| crystal | case | functional | force pulling the SiH back (at 6.85 fs) [eV/Å] | force pulling the SiH back (at 14.2 fs) [eV/Å] | force pulling the SiH back (at 22.88 fs) [eV/Å] | force pulling the SiH back (at 32.7 fs) [eV/Å] | force pulling the SiH back (at 44.52 fs) [eV/Å] | force pulling the SiH back (at 59.79 fs) [eV/Å] |
|---|---|---|---|---|---|---|---|---|
| initially bare Si(100), with buckled dimers (p(2×2)), then modified (added H: 3.4 per nm²) | recoil ejection of SiH from the surface, kick along the outward normal to the group SiH as a whole, which has 3 Si-Si bonds to the surface and whose Si lies 1.39 Å below the highest atom, 1.18 nm² cell at 0 K, one trajectory after a recoil of 9.649 eV | r²SCAN molecular dynamics | 3.57 | 4.68 | 3.50 | 1.79 | 1.50 | 0.92 |